Computed values

1. Ca2CuIn (P4/mmm): r2SCAN-L density of states within about 0.2 eV of the Fermi level 0.684 states/eV per atom
2. AgAl4Si (I4_1/amd): DFT (PBEsol) bulk modulus 84 GPa
3. ClN3Sr (P2_1/m): BEEF-vdW computed band gap 4.4 eV
4. Pb4SnTe5 (R-3m): DFT-LDA computed band gap 0.4 eV; vs observed: Pb0.8Sn0.2Te (alloy, Fm-3m): band gap = 0.21 eV (300 K, p-type, near-surface region, from extrapolation of capacitance curve, electrolyte capacitance-voltage)